Simulation summary

Crystal; Space group; Case; Method; Remark; Result; observed
Zn₂CsBO₃Cl₂; No. 155; biaxially strained by -0.5% in the (0001) plane; HSE06 hybrid DFT; without LO-TO splitting; highest optical phonon frequency at Γ 1280 1/cm; -
NaLiIn2Te4; I-4; -; DFT (PBEsol); -; ε_s 9.6; -
cubic BP; -; +1% [110] uniaxial strain; r²SCAN+D3(BJ)-ATM; -; "lowest zone-centre optic mode frequency (negative when imaginary) 813.1 1/cm; relative permittivity ε_r (electronic contribution, averaged over directions) 8.743; polarization-averaged long-wavelength refractive index 2.957"; "unstrained BP (F-43m): refractive index = 3.1 (at 589 nm); unstrained BP (zinc-blende, F-43m): electronic permittivity = 8.2"
MnSe₂; No. 194; -; r²SCAN+SOC; not the ground state; magnetization M 1.00 μ_B/atom; MnSe2 (P-3m1): saturation moment per atom = 1.3 μB (monolayer, film, approximate, MBE-grown on GaSe-seeded GaAs)
Na₅RbH₆; No. 189; -; r2SCAN meta-GGA; -; formation energy per atom -0.19 eV/atom; -
Ba2MgTe2Cl2; I4/mmm; -; PET-OMAD-S (machine-learned potential); -; mean atomic volume 35.2 Å³ per atom; -
Zr₃Mg; No. 59; -; SCAN; -; electronic density of states near the Fermi level (within about 0.2 eV) 0.915 states/eV per atom; -
Sn₂ZnNiO₆; No. 146; -; SevenNet-l3i5 (machine-learned potential); -; mean atomic volume 11.7 Å³ per atom; -